DFT results

[DFT (r2SCAN)] Nb2AlC MAX phase, W at the Nb position (WNb), 1 in 16: N(E) within ~0.4 eV of EF = 0.345 states/eV per atom
[DFT (PBE)] WMoS3Se (#156), neutral S vacancy (VS) (site 2 of 3), 24-atom cell, from the pure elements (remark: doubtful: it includes the strain energy of another functional's geometry): formation energy = 2.7 eV
[SevenNet-l3i5 (machine-learned potential)] GaAlNP (#156) (remark: without LO-TO splitting): ω_max(Γ) = 697 cm^-1
[DFT (PBEsol)] YCu (#221), (110) slab, 7.3 Å film: surface energy = 1.2 J/m2
[PBE0@PBE] cubic Na3SbSe4, (001) slab, 18.5 Å film: electron affinity χ = 3.9 eV
[DFT (PBEsol)] ordered Li3Sb0.5As0.5 (#38): mass per unit volume = 2.795 g/cm3, mean distance to the closest neighbouring atom = 2.587 Å, a-axis lattice constant = 8.040 Å, b-axis length = 13.54 Å, lattice constant c = 7.805 Å, mean bond length at the Sb site for 11-fold coordination = 2.830 Å
[hybrid DFT (HSE06)] Pb6S5Se (#164): calculated lowest direct band-gap energy E_dir = 0.736 eV
[RPBE] Si7C (R3): N(E) within ~0.4 eV of EF = 0.134 states/eV per atom
[hybrid DFT (HSE06)] CaMg2Bi2 (#164), (11-20) slab, 4.8 Å film: E_vac − E_VBM = 4.8 eV
[DFT (PBEsol)] MnAl (P4/mmm), (110) surface, 15.5 Å film: N(E) within ~0.2 eV of EF = 0.657 states/eV per atom, spin polarization near the Fermi level = -15.49 %, maximum local spin moment = 2.675 Bohr magnetons
[DFT (LDA)] InAlAsSb (#160), (11-20) slab, 6.4 Å film (remark: doubtful: it includes the strain energy of another functional's geometry): surface energy = 0.6 J/m2
[GFN1-xTB (tight binding)] lonsdaleite (C): bulk modulus K = 529 GPa; vs measured: C (diamond): bulk modulus 443 GPa (isothermal)
[DFT (LDA)] RuFe2Ni (#123) (remark: doubtful: it includes the strain energy of another functional's geometry): E_f = 0.3 eV atom⁻¹
[WC] ordered Ta0.75Nb0.25 (#225): N(E) within ~0.4 eV of EF = 1.332 states/eV per atom
[r2SCAN+D3(BJ)-ATM] ordered Mg0.5Zn0.5O (#166), (11-20) slab, 6.0 Å film: electron affinity χ = 3.6 eV
[r2SCAN+SOC] TiGeSi (#22): N(E) within ~0.4 eV of EF = 0.343 states/eV per atom